DFT results

At the HSE06 on r2SCAN geometries level, an O atom (bonded to 2 Ga and 1 Zn at 1.81 to 2.08 Å) in amorphous InGaZnO4 (a-InGaZnO4) (quenched sample no. 5, free of defects) (remark: such values missed their lab check; a learned potential made the glass) shows a NQCC C_Q for ¹⁷O of 3.56 MHz.

According to transition-state theory on rev-vdW-DF2//r2SCAN+rVV10, the reaction Ru(dmbd)(CO)3 → Ru(dmbd)(CO)2* + CO (Ru(dmbd)(CO)3 = tricarbonyl(2,3-dimethylbutadiene)ruthenium) on SiOCH, modeled as methylated amorphous SiO2 with 2.8 Si-CH3 and 1.4 OH per nm² (supercell area 1.45 nm², p_gas = 10 Pa) (remark: not checked against measurements; one patch of a glass that a learned potential made; the slab may have a lower form) has an EA (Arrhenius) for volatile product desorption at 250 °C of 0.27 eV and a log10 k in s⁻¹ for the product desorption step at 250 °C of 12.8.

At the r2SCAN+rVV10 level, a free-standing (011) film of 8 cation layers cut from monoclinic (P21/c) HfO2 (with 1 HF taken up on each face per 37 Å² cell) (remark: the same calculation in HSE06 missed its lab check; sensitive to the arrangement of H; the k-mesh can miss a band edge) shows a mean bulk-based ionization potential (IP) of the top and bottom surfaces of 7.62 eV.

According to r2SCAN-D4//ωB97X-D3(BJ), the gas-phase dissociative ionization e⁻ + Zn(OH)(acac) → Zn(OH) + acac⁺ (rearranged) + 2 e⁻ (acac: acetylacetonato) (remark: not checked against measurements) has a 0 K thermochemical threshold energy of 12.43 eV.

According to ωB97X-D3(BJ), gaseous Rh(NMe2)⁻ (doublet, anion of: (dimethylamido)rhodium) has a Rh–N separation of 1.984 Å.

At the ωB97X-D3(BJ) level, gaseous TaCl4Br⁺ (doublet, cation of: bromotetrachlorotantalum) shows a Hirshfeld partial charge on tantalum of 0.65 e, an algebraically smallest Hirshfeld charge of an individual chlorine atom of 0.02 e, a most positive stockholder (Hirshfeld) charge of any Cl atom of 0.06 e, a Hirshfeld partial charge on bromine of 0.20 e, a Hirshfeld spin on Ta of 0.01 and a min. Hirshfeld spin on one Cl atom of 0.00.

According to DFT (PBEsol), the (21-33) twin boundary in hcp Ru (remark: the same calculation in r2SCAN missed its lab check) has an EGB of 2.039 J/m2.

At the DD-PBE0 on HSE06 geometries level, a gallium-site vacancy next to silicon replacing gallium (VGa–SiGa) in hexagonal gallium nitride (charge -1, spin 1/2, about C1 symmetry, nucleus: Ga with 4 N at 1.92 to 1.96 Å, 1.92 Å from the atom with the most spin, the lower in isotropic coupling's size of 2 such) (remark: the isotropic part lacks core polarization) shows an isotropic hyperfine parameter a(⁶⁹Ga) of -97.1 MHz and a b(⁶⁹Ga) (axial hf term, A∥ = a + 2b) of 0.91 MHz.

According to rev-vdW-DF2, an adlayer of SiH3 on Si-terminated ZrSi2(021) (axes c < a < b) (0.92 nm² cell) (remark: not checked against measurements) has an E_f per adsorbate at 1.1 nm⁻² (average, referenced to SiH4(g) and H2(g)) of -1.14 eV, an E_f per adsorbate at 2.2 nm⁻² (average, referenced to SiH4(g) and H2(g)) of -1.08 eV, an E_f per adsorbate at 3.3 nm⁻² (average, referenced to SiH4(g) and H2(g)) of -0.92 eV, an E_f per adsorbate at 4.4 nm⁻² (average, referenced to SiH4(g) and H2(g)) of -0.84 eV, an E_f per adsorbate at 5.5 nm⁻² (average, referenced to SiH4(g) and H2(g)) of -0.79 eV and an E_f per adsorbate at 6.6 nm⁻² (average, referenced to SiH4(g) and H2(g)) of -0.71 eV.

According to ωB97M-V without VV10//ωB97X-D3(BJ), gaseous TiF2 (name: titanium difluoride) (remark: not checked against measurements) has a mean static electronic polarizability volume α′ of 7.92 Å3.

According to r2SCAN meta-GGA, N on O's site in amorphous In-Ga-Zn oxide (In:Ga:Zn = 3:2:1) (at an O site originally bonded to Zn at 2.01 Å, In at 2.04 Å, In at 2.10 Å) (remark: a learned potential made the glass; not checked against measurements, and a related check on crystals missed; one site in one model) has a (+1/−1) charge transition level above the VBM of 0.54 eV.

At the r2SCAN-D4/SMD//B3LYP-D4 level, the aqueous cleavage of the Sn-O bond of Sn(OH)3-OGa(OH)2(H2O) (a cluster model of an oxide of In, Ga, Zn or Sn, such as IGZO or ITO) by HF (3 additional explicit water molecules, 1 M etchant, pathway in which the metal first binds the incoming group) (remark: this method missed its lab check; the metal has fewer neighbors than in many solids, so may react far more easily than its film; the metal may hold too few waters; ωB97M-V's barriers on metals are below measured ones; forms with a further bridge, which can be much lower, were left out) shows an effective activation Gibbs energy at 25 °C (maximum rise above the lowest preceding minimum, reactants included) of 51.9 kJ mol⁻¹ and a log10 of the per-bond transition state theory rate in s⁻¹ at 25 °C in 1 M etchant of 3.7.

According to rev-vdW-DF2, adsorbed Al(N(CH3)2)Cl2 on γ-TiAl(110) with Al termination has a minimum Al-Al bond length between adsorbate and surface of 2.77 Å, a nearest surface Ti distance from adsorbate Al of 2.79 Å, a nearest surface Al distance from adsorbate N of 2.00 Å, a nearest surface Al distance from adsorbate Cl of 2.38 Å, an adsorbate Al–N bond length of 1.99 Å and an adsorbate C–N bond length of 1.48 Å.

According to HSE06 hybrid DFT, an O vacancy near the interface of SiO2 on the polar faces of GaN (3.6 Å into the amorphous SiO2 from interface 1, the Ga face, (0001), of GaN against SiO2, at a site bonded to 2 Si) (remark: one site in one model; a metastable level; a nearby site is lower; a lower state of another sort isn't counted; not converged with the cell's size; this method missed its lab check) has an ε(+2/+1) − E_VBM, GaN of 2.59 eV, a trap depth below the GaN conduction band edge, +2/+1 transition of 0.62 eV, a (+2/+1) charge transition level above the VBM of amorphous SiO2 of 3.65 eV and a thermodynamic transition level (+2/+1), energy below the conduction band minimum of amorphous SiO2 of 3.82 eV.

At the HSE06 on r2SCAN geometries level, an O atom (bonded to 3 In and 1 Ga; 2.69 Å from the defect) at an O vacancy (charge +2; the missing O was bonded to 2 In, 1 Ga and 1 Zn; nearest metals Ga at 2.1 Å, Zn at 2.4 Å, In at 2.4 Å, In at 2.6 Å and Ga at 3.2 Å) in amorphous In-Ga-Zn oxide (In:Ga:Zn = 2:1:2) (remark: such values missed their lab check; a learned potential made the glass) shows a NQCC C_Q for ¹⁷O of 1.86 MHz.

According to r2SCAN meta-GGA, β-phase Ga2O3 (C2/m) at a doping level of 1.6×10²¹ cm⁻³ (H substituting for 2.78% of the O atoms) (periodic array of neutral dopants, site beside 3 Ga (1 of them tetrahedral), at the undoped r2SCAN lattice, second-lowest competing form, moved to the site beside 4 Ga, site symmetry m) (remark: not checked against measurements) has an energy relative to the preferred form with site symmetry m of 0.25 eV, a ⟨dNN⟩ around H of 2.159 Å, a minimum nearest-neighbor bond length d_min of H of 1.616 Å, a longest bond length around H of 2.409 Å and a displacement of the H atom from its ideal lattice site of 0.28 Å.

According to PBE0-D3(BJ)//ωB97X-D3(BJ), the dissociation of HfClBr2 into HfBr2 and Cl in the gas phase (remark: not checked against measurements) has a D_0 of 5.23 eV.

At the r2SCAN+rVV10 level, the etch step (*Si)SiBr3 → *SiBr + SiBr2(g) (SiBr2 leaving; once the site has reacted with 2 HBr) on (100) silicon with a 2×1 dimer reconstruction and every dimer atom singly H-terminated (in-plane cell area of 1.18 nm²) (remark: not checked against measurements; may include the relief of strain in an etched pit) shows a reaction energy (to the adsorbed products, before desorption) of 1.31 eV.

According to DFT (PBEsol), interstitial F at the (101) twin boundary in C54 TiSi2 (one solute atom per 0.80 nm², with a the shortest axis and c the longest) (remark: not checked against measurements) has a Rice-Wang strengthening energy per solute atom (positive = strengthening, negative = embrittling), solute in its most stable site on either fracture surface of -4.32 eV.

At the PBE0-D3(BJ)//ωB97X-D3(BJ) level, the process e⁻ + Sb(NH2)3 → Sb(NH2)2 + NH2⁻ (dissociative attachment, gas phase) (remark: not checked against measurements) shows a 0 K thermochemical threshold energy of 2.28 eV.

According to ωB97X-D3(BJ), gaseous SiCl2(NH3) (name: amminedichlorosilicon) has a distance from central Si to ligand Cl of 2.138 Å, a Si–N separation of 2.035 Å, a chlorine–silicon–chlorine angle of 100 deg and a Cl–Si–N angle of 88 deg.

At the optB88-vdW//r2SCAN+rVV10 level, the reaction Ge-H* + SiH3Cl → Ge-SiH3* + HCl on Ge(100)-(2×1) with H-Ge-Ge-H surface dimers (one H per dimer atom) (supercell area of 1.28 nm²) (remark: r2SCAN+rVV10 missed its lab check on barriers) shows an activation energy from the adsorbed state of 1.56 eV and a transition-state energy referenced to the reactants at infinite separation of 1.23 eV.

According to r2SCAN meta-GGA, interstitial H in amorphous In-Zn oxide (In:Zn = 1:5) (150-atom sample no. 5) (remark: a learned potential made the glass; the activation energy is too high, to judge by measurements) has a long-range migration barrier from the lowest-energy site, charge state +1 of 1.14 eV.

At the HSE06-D3//r2SCAN+rVV10 level, SiMe3(NHSiMe3) adsorbed on 4H-SiC(0001), with one OH on each top Si atom (non-dissociative adsorption, θ = 0.56 nm⁻²) (remark: not checked against measurements; an idealized termination) shows an adsorption energy, negative when adsorption is favourable of -0.63 eV.

According to r2SCAN meta-GGA, an In atom (bonded to 5 O at 2.09 to 2.16 Å) in amorphous mixed oxide of indium, gallium and zinc in the atomic proportions 2:1:1 (quenched sample no. 7, free of defects) (remark: such values missed their lab check, which had only other elements; a learned potential made the glass) has a nuclear quadrupole interaction constant C_Q(¹¹⁵In) of 175 MHz and a ηQ of 0.38.

At the scalar-relativistic CCSD(T) level, the isolated neutral As–Ba diatomic system (ΔE = E_pair − ΣE_atom, lowest electronic state identified) (remark: not checked against measurements) shows a V(r = 0.7 Å) of 890.5 eV, a V(r = 0.8 Å) of 539.4 eV, a V(r = 0.9 Å) of 337.3 eV, a V(r = 1 Å) of 220.3 eV, a V(r = 1.1 Å) of 148.6 eV and a V(r = 1.2 Å) of 101.7 eV.

According to optB88-vdW//rev-vdW-DF2, MoCl4 adsorbed on Mo(110) with a precoverage of 7.1 NH nm⁻² (A = 1.12 nm²) (remark: the same calculation in rev-vdW-DF2 missed its lab check on clean surfaces; the layer rearranges into a higher form than its reference, and a lower one may exist; it may split as it lands; an adsorbed state may be short-lived; the layer has a lower arrangement that the search missed; the search may have missed a lower arrangement of the layer) has a change in E_ads with respect to the pristine surface (positive = less strongly bound) of 0.84 eV.

According to r2SCAN-D4/SMD//B3LYP-D4 with no outer waters, the aqueous conversion of [Zn(C3H4N2)(H2O)5]²⁺ (octahedral, singlet, ligand bound by 1 ring N, protonated at ring N) to [Zn(C3H4N2)(H2O)4]²⁺ (trigonal bipyramidal, singlet, ligand bound by 1 ring N, protonated at ring N) (balanced by liquid water; ligand, in any protonation state: pyrazole) (remark: not checked against measurements) has a ΔG°(25 °C) of 13.2 kJ mol⁻¹.

At the rev-vdW-DF2//r2SCAN+rVV10 level, the reaction [C4H10O3P]H* + MoO2Cl2 → [C4H10O3P]MoO2Cl* + HCl at a full inhibitor layer of butylphosphonic acid (bound by BuPO3H2 + OH* → PC4H10O3* + H2O; 4.5 per nm²) on hydroxylated monoclinic ZrO2(-111) with 4.5 bridging OH nm⁻² (supercell area of 1.33 nm²) (remark: not checked against measurements; a chelated product may be lower; the reference layer relaxed to a lower form; the separated products may be too high) shows a net reaction energy with reactants and products at infinite separation of 0.36 eV.

At the transition-state theory on rev-vdW-DF2//r2SCAN+rVV10 level, HfI4 adsorbed on W native oxide, modeled as a-WO3 with 4.1 OH/nm² (supercell area 1.46 nm², p_gas = 10 Pa) (remark: not checked against measurements; one patch of a glass that a learned potential made) shows a log10(θ) at adsorption-desorption equilibrium for the intact molecule, 250 °C, reactions ignored of -4.5.

At the transition-state theory on RPBE//r2SCAN+rVV10 level, the etch step (*N)SiF3 + H(g) → *NH + SiF3(g) (H• breaking the last Si-N back bond, from the N side; once the site has reacted with 2 HF) on amorphous Si3N4 terminated with 4.3 F atoms and 4.3 NH groups per nm² (at a site with one Si that starts bonded to F at 1.57, F at 1.58, F at 1.58 and N at 1.67 Å, whose 1.67 Å bond breaks, 1.16 nm² cell) (remark: r2SCAN+rVV10 missed its lab check on barriers; a lower path may exist; its edge-sharing tetrahedra may be unusually reactive; one patch of a glass that a learned potential made; one site of one small amorphous model; semilocal DFT tends to lower or remove radicals' barriers; the surface is metastable, as it has a lower form) shows a log10 of the reaction rate per free site in s⁻¹ from the gas phase at 1 Torr and 25 °C of -15.2, a log10 of the reaction rate per free site in s⁻¹ from the gas phase at 1 Torr and 250 °C of -6.5 and a log10 of the reaction rate per free site in s⁻¹ from the gas phase at 1 Torr and 600 °C of -1.9.

At the ωB97X-D3(BJ) level, gaseous TiCl2(OH) (name: dichloro(hydroxo)titanium) shows an E_ZPE of 0.405 eV, a lowest harmonic vibrational frequency of 93 1/cm and a highest harmonic frequency ω_max of 3986 1/cm.